compound  space group  method  result
S2 Sb2 Se1  C2/m, #12  r2SCAN+rVV10  hole mass (at 3° from [101]) 0.41 m_e; hole mass (along b) 0.53 m_e; hole mass (at 21° from [10−1]) 4.0 m_e
PbFePuO5  C2/c  r2SCAN+U  hole mass (at 2° from the normal to the bc plane) 4.7 m_e; hole mass (at 2° from c) 6.3 m_e; hole mass (along b) 48 m_e
C21H12ClN3O  P-1, #2  r2SCAN+rVV10  hole mass (at 2° from a) 7.9 m_e; hole mass (at 16° from the normal to the ab plane) 40 m_e
Ag1 Cl3 Mn1  R-3, #148  r2SCAN+U  hole mass (in the ab plane) 3.5 m_e; hole mass (along c) 25 m_e
ErCoO3 perovskite  -  r2SCAN+U  hole mass (along a) 4.7 m_e; hole mass (along b) 6.0 m_e; hole mass (along c) 8.8 m_e
Mn2 O24 P6 V3 W1  P1, #1  r2SCAN+U  hole mass (at 5° from [110]) 6.8 m_e; hole mass (at 5° from [011]) 8.2 m_e
Cu1 F5 Rh1  C2/c, #15  r2SCAN+rVV10  hole mass (along c) 1.8 m_e; hole mass (normal to the bc plane) 21 m_e
Cl3 Cu1 K2  Pnma, #62  r2SCAN+rVV10  hole mass (along b) 1.9 m_e; hole mass (along c) 46 m_e
RbK2MgBr5  Immm  r2SCAN+rVV10  hole mass (along b) 0.59 m_e; hole mass (along c) 25 m_e
Ac3 Ga5 O14 Pb1  P321, #150  r2SCAN  hole mass (in the ab plane) 3.0 m_e; hole mass (along c) 10 m_e
As2 S3  R-3m, #166  r2SCAN+rVV10  hole mass (in the ab plane) 0.55 m_e; hole mass (along c) 0.57 m_e
Cs1 I6 Li2 Sb1  R-3, #148  r2SCAN+rVV10  hole mass (in the ab plane) 1.5 m_e; hole mass (along c) 26 m_e
RbRhH4  P-1  r2SCAN  hole mass (along a) 0.58 m_e; hole mass (at 16° from the normal to the ab plane) 18 m_e
C6H8N2OS  P21/c, #14  r2SCAN+rVV10  hole mass (along c) 3.0 m_e; hole mass (along b) 8.7 m_e
1T-Li2NiO2  -  r2SCAN+U  hole mass (in the ab plane) 1.8 m_e
Cs1 Ge1 Nb1 S5  P-1, #2  r2SCAN+rVV10  hole mass (at 14° from b) 2.2 m_e; hole mass (at 19° from the normal to the bc plane) 3.0 m_e; hole mass (at 7° from the normal to the ab plane) 4.4 m_e
C2H3N3O5SZn2  Pnma, #62  r2SCAN+rVV10  hole mass (along b) 1.2 m_e
C11H13NO3  P21  r2SCAN+rVV10  hole mass (at 4° from the normal to the bc plane) 4.8 m_e; hole mass (along b) 5.5 m_e; hole mass (at 4° from c) 26 m_e
Al1 F5 Zn1  C2/c, #15  r2SCAN  hole mass (along c) 5.8 m_e; hole mass (along b) 27 m_e; hole mass (normal to the bc plane) 39 m_e
Cr3 O14 P4  P-1, #2  r2SCAN+U  hole mass (at 4° from b) 6.8 m_e
Al1 Mg1 S4 Y1  Imma, #74  r2SCAN  hole mass (along b) 1.3 m_e; hole mass (along c) 1.3 m_e; hole mass (along a) 1.3 m_e
RbLiP2O6  Fdd2  r2SCAN  hole mass (along c) 19 m_e; hole mass (along a) 28 m_e; hole mass (along b) 31 m_e
Al1 Cs1 O8 S2  P-3m1, #164  r2SCAN  hole mass (in the ab plane) 2.9 m_e; hole mass (along c) 15 m_e
As2 Mn1 O8 Ra1  C2/m, #12  r2SCAN+U  hole mass (along b) 3.6 m_e; hole mass (at 4° from a) 5.9 m_e; hole mass (at 4° from the normal to the ab plane) 49 m_e
C5H12ClN  P21/c, #14  r2SCAN+rVV10  hole mass (along b) 4.9 m_e; hole mass (at 17° from a) 10 m_e; hole mass (at 17° from the normal to the ab plane) 25 m_e
BaBi6O4(AsO4)4  P-1  r2SCAN  hole mass (at 13° from a) 3.3 m_e; hole mass (at 8° from the normal to the ac plane) 7.5 m_e; hole mass (at 10° from c) 9.3 m_e
Cl8 K3 Mn1 Na3  R-3m, #166  r2SCAN+U+rVV10  hole mass (in the ab plane) 6.0 m_e; hole mass (along c) 15 m_e
C16H10Cu3N7S3  P1, #1  r2SCAN+rVV10  hole mass (at 13° from a) 0.88 m_e; hole mass (at 13° from the normal to the ab plane) 1.9 m_e
C13H16O5  C2  r2SCAN+rVV10  hole mass (along b) 3.4 m_e; hole mass (along a) 28 m_e
C3H2F3N3S  P21/c  r2SCAN+rVV10  hole mass (along b) 4.5 m_e; hole mass (along c) 8.6 m_e
Cl4 I1 Na1 U1  C2/m, #12  r2SCAN+U  hole mass (at 18° from the normal to the bc plane) 20 m_e
Na2Zr(OH)6  P-3  r2SCAN+rVV10  hole mass (in the ab plane) 2.5 m_e; hole mass (along c) 11 m_e